Computed values

Task: estimate the r2SCAN meta-GGA result for an O vacancy near the SiO$_2$/Si$_3$N$_4$ interface (interface 1, depth 0.2 Å into a-Si$_3$N$_4$, 2 silicon neighbors) (remark: one site in one model; one charge is only metastable; the defect moves or rebonds away from this site; the same calculation in HSE06 missed its lab check).
Answer: +1/0 trap level above the valence band edge of amorphous Si$_3$N$_4$ -1.31 eV